Simulation summary

| Compound | System | Method | Remark | XPS chemical shift ΔE_b of the In 3d level relative to its mean in the defect-free film [eV] |
|---|---|---|---|---|
| low-density a-InGaZnO₄ (ρ = 5.24 g/cm³) | In atom (with a share of the trapped electrons; neighbours O at 2.06, 2.18 and 2.19 Å; nearest metal Zn at 2.63 Å; 1.86 Å from the defect) at an O vacancy (charge 0; the missing O was bonded to 1 In and 3 Zn; nearest metals Zn at 1.8 Å, In at 1.9 Å, Zn at 2.3 Å and Zn at 2.7 Å) | LAK ΔSCF on r²SCAN geometries | not checked against measurements; a learned potential made the glass | -0.55 |